Crystal	Symmetry	Case	Method	Remark	Result	experimental value
B3 aluminum arsenide	-	-	HSE06@PBE	-	computed minimum direct band gap 2.773 eV	smallest direct gap 3.03 eV (zincblende, 300 K, excitonic gap, high impurity content, photoluminescence)
Fe4Co8SiGe3	Pm-3m	-	DFT-r2SCAN	-	volume 11.4 Å³ per atom	-
IrNi₅Ge₃	Amm2, orthorhombic	-	MACE-MPA-0 (machine-learned potential)	-	volume 12.4 Å³ per atom	-
Zn₂Ba	Imma, orthorhombic	-	r²SCAN+SOC	-	volume 25.7 Å³ per atom	-
AgKO₂	Pmmm, orthorhombic	-2% biaxial strain in the (001) plane	SCAN	-	volume 15.1 Å³ per atom	-
Ti₃Ca₄O₁₀	I4/mmm, tetragonal	-	MACE-MPA-0 (machine-learned potential)	-	volume 12.2 Å³ per atom	-
carbon diselenide	P4₂/mnm, tetragonal	at 1 GPa	HSEsol	doubtful: it includes the strain energy of another functional's geometry	relative enthalpy ΔH vs. the R3̄c polymorph 11.78 meV atom⁻¹	-
ordered InBr₀.₈I₀.₂	C2/m, monoclinic	-	DFT-PBEsol	-	volume 34.7 Å³ per atom	-